Computed values

Q: What does ωB97M-V/SMD//B3LYP-D4 with 12 explicit outer waters and a learned potential's vibrations give for the aqueous conversion of [Ge(C2O4)(OH)3(H2O)]⁻ (octahedral, singlet, ligand bound by 2 carboxyl O) to [Ge(C2O4)(OH)3]⁻ (trigonal bipyramidal, singlet, ligand bound by 2 carboxyl O) (balanced by liquid water; ligand, in any protonation state: oxalate) (remark: not checked against measurements; unsure by about 10 kJ/mol)?
A: The standard Gibbs free energy change at 25 °C is 5.0 kJ mol⁻¹.

Task: estimate the ωB97M-V/SMD//B3LYP-D4 with 12 explicit outer waters and a learned potential's vibrations result for the aqueous conversion of [BiCl4(H2O)2]⁻ (octahedral, singlet) to [BiCl4(H2O)3]⁻ (pentagonal bipyramidal, singlet) (mass-balanced with liquid-phase water) (remark: not checked against measurements; unsure by about 10 kJ/mol).
Answer: standard Gibbs free energy change at 25 °C 21.0 kJ mol⁻¹

Task: estimate the PBE0-D3(BJ)/SMD//B3LYP-D4 with no outer waters result for the aqueous conversion of [Cu(C7H6N2)(H2O)2]⁺ (distorted T-shaped, singlet, ligand bound by 1 ring N, protonated at ring N) to [Cu(C7H6N2)(H2O)]⁺ (linear, singlet, ligand bound by 1 ring N, protonated at ring N) (balanced by liquid water; ligand, in any protonation state: benzimidazole) (remark: not checked against measurements).
Answer: standard Gibbs free energy change at 25 °C -3.6 kJ mol⁻¹

Q: What does PBE0-D3(BJ)/SMD//B3LYP-D4 with no outer waters give for the aqueous conversion of [In(C2H6O7P2)(OH)(H2O)3] (octahedral, singlet, ligand bound by 2 phosphoryl O, protonated at alcohol O and phosphoryl O ×2) to [In(C2H5O7P2)(H2O)4] (pentagonal bipyramidal, singlet, ligand bound by 3 phosphoryl O, protonated at alcohol O and phosphoryl O) (balanced by liquid water; ligand, in any protonation state: 1-hydroxyethane-1,1-diphosphonate) (remark: not checked against measurements)?
A: The standard Gibbs free energy change at 25 °C is 26.4 kJ mol⁻¹.